Computed values

ScO2 (P42/mnm) by MACE-MPA-0 (machine-learned potential) → E − E(C2/m) 286.2 meV per atom
TiS₂ (Pa3̄, no. 205) by HSE06+D3(BJ) (remark: doubtful: it includes the strain energy of another functional's geometry) → E − E(C2/m) 73.40 meV per atom
hexagonal Gd₂O₃ (P3̄m1, no. 164) by SevenNet-l3i5 (machine-learned potential) → E − E(C2/m) 12.37 meV per atom
PdSi₂ (I4/mmm, no. 139) by RPA@r2SCAN → E − E(C2/m) 247.6 meV per atom
PbAs (P6₃/mmc, no. 194) by PET-OMat-S (machine-learned potential) (remark: doubtful: it includes the strain energy of another functional's geometry) → E − E(C2/m) 72.69 meV per atom
Ti₅Ir (P4/mmm, no. 123) by vdW-DF (remark: doubtful: it includes the strain energy of another functional's geometry) → E − E(C2/m) 36.04 meV per atom
YCuS2 (Pnma) by optB86b-vdW (remark: doubtful: it includes the strain energy of another functional's geometry) → E − E(C2/m) 5.79 meV per atom
SiS₂ (Pa3̄, no. 205) by HSE06+D3(BJ) (remark: doubtful: it includes the strain energy of another functional's geometry) → E − E(C2/m) 275.3 meV per atom
BC8 C by DFT (r2SCAN) → E − E(C2/m) 550.6 meV per atom
Al₃S₄ (P4̄3m, no. 215) by hybrid DFT (HSE06) (remark: doubtful: it includes the strain energy of another functional's geometry) → E − E(C2/m) 39.99 meV per atom